Calculations on PbCd2HgSe4 (C2) with PET-OMat-S (machine-learned potential) yield an energy relative to the I-42m ordering of 0.922 meV/atom.
Calculations on AgCuAl2Se4 (Amm2) with HSE06 yield an energy relative to the I-42m ordering of 8.535 meV/atom.
With PET-OMAD-S (machine-learned potential), we obtain for MgGa2SiAs4 (C2) an energy relative to the I-42m ordering of 21.51 meV/atom.
Calculations on Ag2CdSnSe4 (I-4) with SCAN+rVV10 (remark: doubtful: it includes the strain energy of another functional's geometry) yield an energy relative to the I-42m ordering of -6.846 meV/atom.
Calculations on BaLi2GeS4 (I-4) with LDA (remark: doubtful: it includes the strain energy of another functional's geometry) yield an energy relative to the I-42m ordering of 203.8 meV/atom.
Calculations on Ag3BiSe4 (Pmm2) with SevenNet-0 (machine-learned potential) yield an energy relative to the I-42m ordering of 16.42 meV/atom.
With HSE06, we obtain for Ag2CuSbSe4 (Amm2) (remark: doubtful: it includes the strain energy of another functional's geometry) an energy relative to the I-42m ordering of 93.44 meV/atom.
With PBEsol, we obtain for Li3AgI4 (Pmm2) an energy relative to the I-42m ordering of 0.065 meV/atom.
With SevenNet-l3i5 (machine-learned potential), we obtain for YLu3Cu4C4 (Pmm2) an energy relative to the I-42m ordering of -0.874 meV/atom.
Calculations on MgGa2SnN4 (Amm2) with LDA (remark: doubtful: it includes the strain energy of another functional's geometry) yield an energy relative to the I-42m ordering of 64.42 meV/atom.
Calculations on Li2HgSiSe4 (Ama2) with LAK (remark: doubtful: it includes the strain energy of another functional's geometry) yield an energy relative to the I-42m ordering of 11.84 meV/atom.
Calculations on AgCd2AlSe4 (Pmm2) with LDA (remark: doubtful: it includes the strain energy of another functional's geometry) yield an energy relative to the I-42m ordering of 54.60 meV/atom.